We ran r²SCAN+rVV10 on Rb3Na3CaBr8 [R-3m] and found that its electron effective mass in the ab plane is 0.39 mₑ and its conduction-band effective mass along c is 0.37 mₑ.
We ran r²SCAN+rVV10 on triclinic C$_{24}$H$_{27}$N$_3$O$_8$SZn [P1, triclinic] and found that its a-axis electron effective mass is 3.5 mₑ and its electron effective mass m$_e$* at 5° to [01$\bar{1}$] is 26 mₑ.